Computed values

Q: What does HSE06 ΔSCF on r2SCAN+rVV10 geometries give for an F atom (in F6Mo; bonded to Mo; one of 3 alike) of reacted MoF6 (turned into F6MoO (with O from the slab, on In and Zn)) on OH-terminated amorphous InGaZnO4 (6.9 OH nm⁻²) (coverage 0.86 per nm²) (remark: its lab check passed, but had no case like this; one small patch, and a learned potential made the glass; the surface is metastable, as it has a lower form; other products may be lower; less sure, as electrons probably drifted into a level that the hole pulls down)?
A: The F 1s BE (vs. E_vac of the adsorbate-free surface, one-point calibration to experiment) is 689.99 eV.